Simulation summary

[r2SCAN] Ba2I6NaTl (#146): mean atomic volume = 49.2 Å³/atom
[LDA] CCu6Mg2 (#225): mean atomic volume = 11.8 Å³/atom